Computed values

Task: estimate the HSE06-D3(BJ)//r2SCAN+rVV10 result for the reaction Si3H8(g) → Si2H5* + SiH3* (dissociative adsorption) at two top atoms that surface each other across a trough (bare Si and bare Si) on hydrogen-passivated silicon (110) surface outside the reaction site (1.25 nm² cell) (remark: not checked against measurements).
Answer: adsorption energy before reaction, E(adsorbed) − E(separated) -0.62 eV and reaction energy relative to the separated reactants -2.82 eV

Q: What does HSE06-D3(BJ)//r2SCAN+rVV10 give for the reaction N-H* + N-SiH3* → (N)2SiH2* + H2 (later ligand exchange; following N-H* + SiH3(NiPr2) → N-SiH3* + HNiPr2; the grafted Si is bonded to one NH of the surface) on β-Si₃N₄(0001) substrate with reactive-site densities of 6.0 NH₂/nm² and 6.0 NH/nm² (1.50 nm² cell) (remark: not checked against measurements)?
A: The ΔE to the non-interacting products (reaction energy) is 0.08 eV, the reaction energy to the adsorbed products, before desorption is 0.00 eV and the ΔE_des of the gaseous product is 0.08 eV.

Q: What does DFT-PBEsol give for wurtzite-type AlN with zinc substituted on 25% and titanium on 25% of the cation sites (stress-free, one quasi-random Al24Zn12Ti12N48 cell, uniform polarization reversal through the layered hexagonal structure) (remark: the same calculation in r2SCAN+rVV10 missed its lab check; real films switch at far lower fields)?
A: The Ec (intrinsic, max. path slope, forward) is 13.1 MV/cm and the intrinsic Ec from the steepest slope of the path (backward) is 12.1 MV/cm.

Q: What does optB88-vdW//rev-vdW-DF2 give for the reaction Ir(MeCp)(chd)* → Ir(chd)* + (MeCp)* on Ir(111) precovered with 3.7 NH per nm² (1.61 nm² cell, chd: 1,3-cyclohexadiene) (remark: the same calculation in rev-vdW-DF2 missed its lab check on clean surfaces' barriers; the search may have missed a lower arrangement of the layer; DFT didn't follow the whole path)?
A: The reaction barrier measured from the adsorbed reactant is 1.10 eV.

Task: estimate the r2SCAN + T-matrix and Boltzmann transport result for a gold-on-zinc substitution (AuZn) in ZnInGaO₄ (zinc indium gallium oxide) (R3m) (ordered model, charge +1, no free-carrier scattering, averaged over directions) (remark: this method missed its lab check on dopants that give free carriers; the defect's scattering is probably a little low; the real, disordered material conducts heat much less well).
Answer: lattice heat conductivity for 1 × 10¹⁷ defects per cubic centimetre at 300 K 24.7 W/mK, lattice thermal conductivity (LTC) with 1 × 10^18 defects/cm^3 at T = 300 K 24.6 W/mK, 300 K lattice thermal conductivity at a defect density of 1E19 cm-3 23.1 W/mK, lattice thermal conductivity at 300 K for a defect concentration of 1 × 10²⁰ cm⁻³ 17.4 W/mK and phononic thermal conductivity at 300 K with 1 × 10²¹ defects per cubic centimetre 9.10 W/mK

Q: What does DFT (r2SCAN) give for interstitial B in zinc-blende GaAs (F-43m)?
A: The minimum B–Ga interatomic distance in charge state +1 is 1.99 Å, the minimum B–As interatomic distance in charge state 0 is 1.88 Å and the minimum B–Ga interatomic distance in charge state -1 is 1.98 Å.

Task: estimate the DFT (r2SCAN) result for Al on the Co sublattice at the Σ3 (112)[11̄0] symmetric tilt GB of CaF2-type CoSi₂ (one solute atom per 1.04 nm²) (remark: not checked against measurements; the fracture surfaces are metastable; the host has moments that may be an artifact).
Answer: Rice-Wang change in work of separation per solute atom, solute left in its as-cleaved position (negative if embrittling) -2.06 eV, change in work of separation per unit area (solute left in its as-cleaved position) -0.32 J/m2 and ΔE_seg,surf vs substitutional site in bulk CoSi₂, as-cleaved solute position, negative if bound -2.65 eV

Q: What does transition-state theory on r2SCAN+rVV10 give for one Kr atom in Si₄₄N₆₂H₂₆ supercell representing amorphous SiN:H with 20 at% H (at one cell's bottleneck, in a ring of 7 Si and 7 N atoms, centred 1.42 Å from the nearest atom of the undisturbed glass, closest contact Kr to H 2.19 Å) (remark: not checked against measurements; the glass is a bond-switching model; bonds of the glass change; uncertain by an order of magnitude or more; a real film may be far more permeable)?
A: The log10 P at 25 °C for that cell (dilute-gas permeability P in mol/(m·s·Pa)) is -93.2, the log10 P at 200 °C for that cell (dilute-gas permeability P in mol/(m·s·Pa)) is -64.0 and the log10 P at 400 °C for that cell (dilute-gas permeability P in mol/(m·s·Pa)) is -49.2.

Task: estimate the r2SCAN+rVV10 result for a 4-atom Rh cluster on TiN(111), with a full layer of O in the places of the next N, and H on one O in three (remark: an idealized termination; this method missed its lab check; reactions weren't searched for, so a lower one may exist).
Answer: energy difference E(surface bonds broken) − E(lowest intact form) -2.13 eV

Task: estimate the HSE06-D3(BJ)//r2SCAN+rVV10 result for the etch step (*C)SiH3 + H(g) → *C• + SiH4(g) (H• breaking the last Si-C back bond, from the Si side; once the site has reacted with 2 H2) on 4H-SiC(0001), with one H on each top Si atom (0.98 nm² cell) (remark: not checked against measurements; on the hexagonally stacked one of this polytype's two terraces).
Answer: E_ads = E(surface + reactant) − E(surface) − E(reactant) -0.02 eV

Q: What does DFT (r2SCAN) give for the exchange of a solute Pt atom with a neighboring Ru vacancy in Ru (P6₃/mmc) (2.64 Å jump with fractional vector 0.33, 0.67, 0.5) (remark: not checked against measurements)?
A: The saddle-point energy relative to the initial state is 2.30 eV.

Task: estimate the r2SCAN + T-matrix and Boltzmann transport result for a hafnium-on-indium substitution (HfIn) in bixbyite In₂O₃ (Ia3̄) (C2-symmetric In site, charge +1, no free-carrier scattering, 1e20 defects/cm³) (remark: this method missed its lab check on dopants that give free carriers).
Answer: average phonon-defect scattering rate at 0.5 THz due to the mass difference only 0.0049 ns⁻¹, average phonon-defect scattering rate at 1 THz due to the mass difference only 0.085 ns⁻¹, average phonon-defect scattering rate at 1.5 THz due to the mass difference only 0.53 ns⁻¹, average phonon-defect scattering rate at 2 THz due to the mass difference only 2.4 ns⁻¹, average phonon-defect scattering rate at 3 THz due to the mass difference only 17 ns⁻¹ and average phonon-defect scattering rate at 4 THz due to the mass difference only 22 ns⁻¹